Computed values

rVV10 run on BiAs3S6 (P2_1/m, No. 11), Sb atom occupying a S lattice site (SbS) (site 1 of 6), site fraction 1/24 (remark: doubtful) finished: substitutional energy = 0.98 eV